Simulation summary

compound, symmetry, system, method, remark, work function [eV]
Co2Pt3Ni, No. 12, "(1 0 0) face, 6.5-Å-thick slab", DFT (PBEsol), -, 5.46
TaAs, I41md, "(110) surface, 3.6 Å film", DFT (PBEsol), -, 4.36
Ir3Rh, I4/mmm, "(100) surface, 3.8 Å film", DFT (PBE), -, 5.62
MgAl2, Cmcm, "(100) surface, 6.2 Å film", DFT-LDA, -, 3.95
ordered PbS0.5Se0.5, No. 166, "(11-20) face, 6.4-Å-thick slab", HSE06 hybrid DFT, "doubtful: the step to a band edge, which was taken from another method's bands, may not hold here", 4.44
HfW, No. 221, "(1 1 0) face, 14.0-Å-thick slab", DFT (PBE), -, 4.34
PtNi2CuAl6, No. 156, "(11-20) face, 6.1-Å-thick slab", r2SCAN meta-GGA, -, 4.76
PtPb, P63/mmc, "(10-10) surface, 7.6 Å film", DFT (PBE), -, 4.00
MnFeNi2, No. 119, "(1 0 0) face, 7.1-Å-thick slab", DFT (PBE), -, 4.33
WTiO4, No. 119, "(1 0 0) face, 3.9-Å-thick slab", WC, -, 3.90
AuAl, No. 11, "(0 1 0) face, 3.5-Å-thick slab", DFT (PBE), -, 4.17
ScNbSiGe, No. 26, "(0 1 0) face, 15.5-Å-thick slab", DFT (PBEsol), -, 4.15
Sr2CuO4, I4/mmm, "(001) surface, 18.6 Å film", DFT (PBE), -, 3.82
TiCo2Mn, No. 225, "(1 1 0) face, 8.0-Å-thick slab", DFT-LDA, -, 4.76
HfNbCN, No. 160, "(11-20) face, 4.8-Å-thick slab", DFT (PBEsol), -, 3.76
FeCoB, No. 46, "(0 1 0) face, 10.0-Å-thick slab", DFT (PBEsol), -, 3.97